Compound & Symmetry & Case & Method & Remark & Result \\
\hline
hydroxylated α-Al2O3(0001), with 15.3 bridging OH per nm² & - & band of the umbrella of CH3 bonded to Si (3 modes per cell) at the reacting site before the step O-SiMe3* + ZnEt2 → O-ZnEt* + SiMe3Et (earlier: SiMe3(NMe2) binds at O-H and loses NMe2 as HNMe2), 1.4 nm² cell & rev-vdW-DF2 & such values missed their lab check in r2SCAN+rVV10 & harmonic vibrational frequency (intensity-weighted average) 1217 cm⁻¹ \\
wurtzite zinc oxide & No. 186 & complex of an In-for-Zn substitution and a missing Zn atom, net spin 1 μB at charge 0 and 0 μB at charge -1 & DD-r2SCAN & such values missed their lab check & 0 K emission peak width (FWHM) for capture of a CBM electron by the 0 charge state 0.47 eV \\
regular As–As bond with a single additional O atom, near the Al$_2$O$_3$/As-terminated In$_{0.5}$Ga$_{0.5}$As(001) interface & - & 1.2 Å into the In0.5Ga0.5As from interface 1, the upper As-terminated (001) face of In0.5Ga0.5As against Al2O3 & HISS & one site in one model; the passivant doesn't stay bonded at the defect; the defect moves or rebonds away from this site; includes a wider rearrangement of the stack; the same calculation in HSE06 missed its lab check & E$_t$ − E$_v$ (0/-2), In$_{0.5}$Ga$_{0.5}$As 0.36 eV \\
SiO$_2$(101) (α-cristobalite, single SiOH: 4.9 nm⁻²) & - & O atom (in C7H9MgO3; bonded to C and O; one of 2 alike) of the adsorbed product of the step O-Mg(EtCp)* + O3 → O-Mg(EtCpO3)* (earlier: Mg(EtCp)2 binds at O-H and loses EtCp as EtCpH), coverage 0.61 per nm² & r2SCAN on r2SCAN+rVV10 geometries & the product may have lower forms; less sure, as electrons probably drifted into a level that the hole pulls down & Bader charge on core-ionised O, counting the hole's positive charge -0.31 e; increase in the adsorbate's Bader electron population with the core hole (an overestimate of the charge transfer) 0.07 \\
amorphous In-Ga-Zn oxide (In:Ga:Zn = 1:1:2) & - & O atom (bonded to 2 In and 2 Zn; 3.96 Å from the defect) at interstitial H (charge -1; as H on metal; nearest metals Zn at 1.6 Å, In at 1.9 Å, Ga at 2.5 Å, Ga at 3.0 Å and Ga at 3.4 Å) & DFT-r2SCAN & such values missed their lab check; a learned potential made the glass; usually not the lowest form at this charge; includes a lasting rearrangement of the glass & NQCC C_Q for ¹⁷O -2.29 MHz; quadrupolar asymmetry parameter η$_Q$ 0.53 \\
rhodium aluminide & No. 221 & vacancy-mediated Ca diffusion, on Rh's site, paired with a vacancy of Rh, rich limits set by the pure elements or spontaneous vacancies, ignoring other compounds & DFT-r2SCAN & this method missed its lab check; may not be converged with the cell's size; an upper bound; diffusion in real samples may be far faster & diffusion activation energy at the equilibrium vacancy concentration under Rh-rich conditions 5.16 eV; diffusion activation energy at the equilibrium vacancy concentration under Al-rich conditions 3.37 eV \\
4H-silicon carbide & - & complex of a P-for-Si substitution and a vanadium-for-Si substitution, 4H polytype, charge 0, spin 1, on the quasi-cubic site of Si and the quasi-cubic site of Si, about C1 symmetry, nucleus: C with 3 Si at 1.84 to 1.85 Å and 1 V at 2.05 Å, 2.05 Å from the atom with the most spin & DFT-HSE06 & - & smallest-magnitude principal component of the carbon-13 HFC tensor -12.6 MHz; ¹³C hyperfine principal value A$_2$ (intermediate in magnitude) -14.2 MHz; ¹³C hyperfine tensor eigenvalue with the largest absolute value -14.6 MHz; core-polarization correction to the ¹³C Fermi-contact hyperfine coupling 1.67 MHz \\
F_O in low-density a-InGaZnO$_4$ (5.24 g/cm³) & - & at an O site originally bonded to Ga at 1.87 Å, In at 2.11 Å, In at 2.15 Å, Fermi level at the conduction band minimum, against ½F2 and ½O2 & HSE06 (relaxed in HSE06) & a learned potential made the glass; not checked against measurements; one site in one model; it settled at another place or with other bonds & E$_f$ (q = +1) -0.55 eV \\
gaseous GaMe3(C2H4) & - & name: (ethylene)trimethylgallium & binary-encounter-Bethe (BEB) theory on G0W0 levels//ωB97X-D3(BJ) & not checked against measurements & total ionisation cross section σ$_{ion}$ for 10 eV electrons 0.158 Å²; total ionisation cross section σ$_{ion}$ for 12 eV electrons 0.860 Å²; total ionisation cross section σ$_{ion}$ for 15 eV electrons 2.79 Å²; total ionisation cross section σ$_{ion}$ for 20 eV electrons 7.12 Å²; total ionisation cross section σ$_{ion}$ for 30 eV electrons 13.3 Å²; total ionisation cross section σ$_{ion}$ for 50 eV electrons 18.0 Å² \\
clean amorphous HfO$_2$ after replacing O with 2 Cl at 5.0 nm⁻² & - & recoil ejection of HfCl4 from the surface, kick along the outward normal to the group HfCl4 as a whole with ligands that it shared with its neighbours, which has 1 Hf-O, 1 Hf-Cl and 1 Cl-Hf bonds to the surface and whose Hf lies 1.94 Å below the highest atom, 1.19 nm² cell at 0 K & DFT-r2SCAN & a learned potential made the glass & pre-recoil average Bader net charge of the chlorine atoms bonded to it -0.69 e; pre-recoil average Bader net charge of the hafnium atoms bonded to it 2.53 e; pre-recoil average Bader net charge of the oxygen atoms bonded to it -1.34 e \\
B diffusion into the Cu(110) surface & - & 1.8 B atoms/nm², from its most stable site on the surface to that up to 2.15 Å deep & RPBE on rescaled rev-vdW-DF2 geometries & not checked against measurements; the saddle leads to a state with a displaced host atom & energy barrier for the entire pathway, neglecting zero-point vibrational energy 0.24 eV \\
amorphous form of Ga$_2$O$_3$ & - & O atom (bonded to 3 Ga at 1.90 to 1.92 Å), defect-free, quenched sample 7 & LAK on r2SCAN geometries & such values missed their lab check; a learned potential made the glass & NQCC C_Q for ¹⁷O 5.33 MHz \\
magnesium oxide & No. 225 & complex of a Li-for-Mg substitution and a missing O atom, charge 0, spin 1/2, about C4v symmetry, nucleus: Li with 5 O at 1.98 to 2.16 Å, part of the defect, 4.46 Å from the atom with the most spin & DFT-HSE06 & - & a$_{iso}$(⁷Li) 6.47 MHz; ⁷Li dipolar hyperfine coupling T (A∥ = a$_{iso}$ + 2T) 1.80 MHz; C$_Q$(⁷Li) -0.05 MHz; atomic spin population (Voronoi partitioning) 0.080 electrons; spin-up minus spin-down s occupation in the atom's PAW sphere 0.001 electrons; site-projected net spin of p character (PAW sphere) 0.002 electrons \\
rutile titanium dioxide & - & Y-for-Ti substitution, charge 0, spin 1/2, about C1 symmetry, nucleus: O with 3 Ti at 1.93 to 2.04 Å, 2.73 Å from the atom with the most spin & r2SCAN on HSE06 geometries & in a test radical the isotropic part was over 25% off the all-electron value & ¹⁷O isotropic hyperfine coupling constant -8.13 MHz; anisotropic part b of the ¹⁷O hyperfine interaction (A∥ = a$_{iso}$ + 2b) -6.77 MHz \\
the reaction Al(CH3CH(CH2)CH3)Cl* → AlCl* + CH3CH(CH2)CH3* on Al-terminated Ni2Al3(10-11) & - & - & RPBE//rev-vdW-DF2 & the barrier may be too low, as DFT didn't follow the whole path & activation barrier relative to the adsorbed reactant 0.51 eV \\
N$_2$ on the hfac-covered Ir(111) surface (1.9 hfac nm⁻²) & - & 1.61 nm² cell, hfac: hexafluoroacetylacetonate & rev-vdW-DF2 & - & nearest-neighbour N_ads–Ir_surf distance 1.94 Å; adsorbate N–N bond length 1.12 Å \\